[LDA] C5Mo2Ta3 (#12), point defect Zr_Ta (site 1 of 2), 1 in every 9 substituted: mean density of states in a window of roughly ±0.4 eV centred on EF = 0.352 states/eV per atom
[r²SCAN] CNNbW (#25): mean density of states in a window of roughly ±0.4 eV centred on EF = 0.106 states/eV per atom
[r²SCAN] Al3Ta (#65), point defect W_Ta, 1 in every 9 substituted: mean density of states in a window of roughly ±0.4 eV centred on EF = 0.446 states/eV per atom
[SCAN] Ag9In2Sn (#164), point defect Hg_In, 25% Hg doping: mean density of states in a window of roughly ±0.4 eV centred on EF = 0.284 states/eV per atom